| Compound | Space group | Case | Theory | Remark | Result |
|---|---|---|---|---|---|
| 3C-SiC | - | carbon self-interstitial, 3C polytype, charge 0, D2d symmetry | RPBE at r²SCAN's lattice | the ground state's spin is unsure | length of the defect's C-C bond 1.377 Å |
| C | Fd-3m | boron substitutional neighboring the carbon self-interstitial, charge 0, C1 but nearly Cs symmetry | HSE06 at r²SCAN's lattice | - | shortest C–C bond length at the defect 1.254 Å; mean separation of the defect's boron atom from 3 neighbouring carbon atoms 1.559 Å |